Simulation summary

trigonal Mg₂Ga₂S₃Te₂ [P3̄m1, trigonal] / HLE17 / hole mass (harmonic mean over directions): 0.348 m_e
Zr3Pd4Bi4 [I-42m] / DFT (LDA) (remark: doubtful: the gap is so narrow that the bands may be inverted) / hole mass (harmonic mean over directions): 0.562 m_e
hexagonal CsBaCO₃F [P6̄m2, hexagonal] / DFT (r2SCAN) (remark: doubtful) / hole mass (harmonic mean over directions): 4.893 m_e
monoclinic KIn₃F₄ [Pm, monoclinic] / DFT (r2SCAN) / hole mass (harmonic mean over directions): 0.908 m_e / highest zone-centre vibration of the computed cell: 255.2 cm⁻¹
trigonal KCu₃O₂ [P3̄m1, trigonal] / DFT-PBEsol / hole mass (harmonic mean over directions): 0.821 m_e / shear modulus (Hill average): 6.42 GPa / Young's modulus (Hill average): 17.39 GPa / elastic constant C11: 50.82 GPa / elastic constant C12: 24.16 GPa
monoclinic Sc₂InGa₃N₆ [Pm, monoclinic] / DFT (r2SCAN) (remark: doubtful) / hole mass (harmonic mean over directions): 0.652 m_e
CsAgAu2Se2 [C2/m] / r²SCAN+D3(BJ)-ATM / hole mass (harmonic mean over directions): 0.461 m_e
rhombohedral ZnSiN₂ (zinc silicon nitride) [R3m, rhombohedral] / DFT-PBEsol / hole mass (harmonic mean over directions): 0.575 m_e / shear modulus (Hill average): 93.12 GPa / Young's modulus (Hill average): 239.3 GPa / elastic constant C11: 336.0 GPa / elastic constant C12: 122.5 GPa
Mg2Zn4SSe2Te3 [Pm] / r²SCAN-L (remark: doubtful) / hole mass (harmonic mean over directions): 0.345 m_e
cubic ScPdAs [F4̄3m, cubic] / DFT (r2SCAN) / hole mass (harmonic mean over directions): 0.192 m_e
orthorhombic ZnAlPO [Pca2₁, orthorhombic] / PBEsol+D3 / hole mass (harmonic mean over directions): 0.765 m_e
Al3PAs2 [P3m1] / AM05 / hole mass (harmonic mean over directions): 0.343 m_e
magnesite (magnesium carbonate) [R3̄c, rhombohedral], +0.75% biaxial strain in the (0001) plane / GLLB-SC / hole mass (harmonic mean over directions): 3.752 m_e
monoclinic Ba₂In₂O₅ (barium indate) [C2/m, monoclinic] / r²SCAN+D3(BJ)-ATM (remark: doubtful) / hole mass (harmonic mean over directions): 1.535 m_e
rhombohedral Mg₃ZnSe₄ [R3̄m, rhombohedral] / PBEsol+D3(BJ) / hole mass (harmonic mean over directions): 0.565 m_e
MgCd2Zn2S5 [Imm2] / DFT-PBEsol / hole mass (harmonic mean over directions): 0.452 m_e / shear modulus (Hill average): 22.55 GPa / Young's modulus (Hill average): 60.80 GPa / Poisson's ratio (Hill average): 0.348 / longitudinal speed of sound in a polycrystal: 4.868 km/s
monoclinic GaAl₄As₂N₃ [C2, monoclinic] / mTASK / hole mass (harmonic mean over directions): 1.286 m_e
orthorhombic Mg₂GeZnO₄ [Pmm2, orthorhombic] / optB88-vdW / hole mass (harmonic mean over directions): 0.822 m_e
cubic Sc₄Pt₄BiSb₃ [P4̄3m, cubic] / DFT (r2SCAN) / hole mass (harmonic mean over directions): 0.166 m_e / shear modulus (Hill average): 57.16 GPa / Young's modulus (Hill average): 148.1 GPa / highest zone-centre vibration of the computed cell: 255.2 cm⁻¹ / energy of mixing from ScPtSb and ScPtBi in the F-43m structure: 1.512 meV/atom / Poisson's ratio (Hill average): 0.295
monoclinic Ga₄SeS₃Te₂ [Cm, monoclinic] / WC (remark: doubtful) / hole mass (harmonic mean over directions): 0.535 m_e
orthorhombic SrAg₂GeS₄ [I222, orthorhombic] / DFT (LDA) (remark: doubtful: the gap is so narrow that the bands may be inverted) / hole mass (harmonic mean over directions): 0.358 m_e
triclinic Au₂SbAsS₄ [P1, triclinic] / DFT (r2SCAN) / hole mass (harmonic mean over directions): 0.522 m_e / shear modulus (Hill average): 10.00 GPa / Young's modulus (Hill average): 25.99 GPa / highest zone-centre vibration of the computed cell: 412.5 cm⁻¹ / Poisson's ratio (Hill average): 0.300 / longitudinal speed of sound in a polycrystal: 2.487 km/s
trigonal SrAlSnH [P3m1, trigonal] / DFT (LDA) / hole mass (harmonic mean over directions): 0.202 m_e
rhombohedral Ga₃AlBP₅ [R3m, rhombohedral] / DFT (r2SCAN) / hole mass (harmonic mean over directions): 0.261 m_e
Ba2AuAs [R3m] / mTASK (remark: doubtful) / hole mass (harmonic mean over directions): 3.611 m_e
hexagonal InGaBP₃ [P6₃mc, hexagonal] / GAM (remark: doubtful: the gap is so narrow that the bands may be inverted) / hole mass (harmonic mean over directions): 0.319 m_e
monoclinic GaAl₂Te₃ [C2/m, monoclinic] / DFT (LDA) / hole mass (harmonic mean over directions): 0.414 m_e
tetragonal Cs₅AgBr₄ [I4/mmm, tetragonal] / r²SCAN+D4 / hole mass (harmonic mean over directions): 0.700 m_e
monoclinic LuH₂S₂Cl [P2₁/m, monoclinic] / DFT-PBEsol (remark: doubtful) / hole mass (harmonic mean over directions): 0.779 m_e
monoclinic Sn₄S₅O [Cm, monoclinic] / rVV10 / hole mass (harmonic mean over directions): 1.189 m_e / highest zone-centre vibration of the computed cell: 474.7 cm⁻¹
Cs4Sn4BrCl11 [Pm] / hybrid DFT (HSE06) (remark: doubtful) / hole mass (harmonic mean over directions): 3.754 m_e
monoclinic ScInSe₃ [P2₁/m, monoclinic] / DFT (r2SCAN) / hole mass (harmonic mean over directions): 0.463 m_e / shear modulus (Hill average): 13.17 GPa / Young's modulus (Hill average): 34.33 GPa / Poisson's ratio (Hill average): 0.303 / longitudinal speed of sound in a polycrystal: 3.149 km/s